r2SCAN meta-GGA predicts that tetragonal Zr3GeO8 (space group I-42m) has a m_e* in the ab plane of 1.2 m_0 and an effective mass of electrons along the crystallographic c axis of 3.8 m_0.
HSE06 hybrid DFT gives monoclinic InScLi2O4 (space group P2/m) a theoretical band gap of 5.03 eV.
r2SCAN meta-GGA gives the Mössbauer signal from 193Ir nuclei in orthorhombic AlIr5Sc6 (space group Immm) a mean isomer shift δ with respect to metallic iridium of 1.28 mm/s.
r2SCAN meta-GGA predicts that Sr2Rh3CuZn4 (space group P-4m2) has a principal component of the electric field gradient at the strontium site of -1.62 ×10²¹ V/m², a strontium electric field gradient (EFG) asymmetry parameter of 0.62, a magnitude of the Sr quadrupole coupling constant of 11.9 MHz, a highest zero-field quadrupole resonance frequency of the Sr nuclei of 1.92 MHz, a principal component of the electric field gradient at the copper site of 4.91 ×10²¹ V/m² and a copper electric field gradient (EFG) asymmetry parameter of 0.00.
r2SCAN meta-GGA gives cubic NiMoZrHf (space group F-43m) a reflectance trough wavelength of 410 nm and a R at the reflectance dip of 44 %.
r2SCAN meta-GGA predicts that Nb4CoGa (space group P4/mcc) has a Nb 4d projected DOS at the Fermi level (states/eV per Nb atom) of 0.90, a Co 3d projected DOS at the Fermi level (states/eV per Co atom) of 0.82, a Ga 4s projected DOS at the Fermi level (states/eV per Ga atom) of 0.021 and a Ga 4p projected DOS at the Fermi level (states/eV per Ga atom) of 0.20.
r2SCAN meta-GGA gives hexagonal Sn3Zn2O8 (space group P6_3mc) an energy offset between the first and second valence bands of 0.00 eV.
r2SCAN+rVV10 predicts that CsBeP (space group C2/m) has an E_above_hull of 0.0 meV/atom, an E_coh of 3.35 eV atom⁻¹ and a calculated density of 3.59 g/cm³.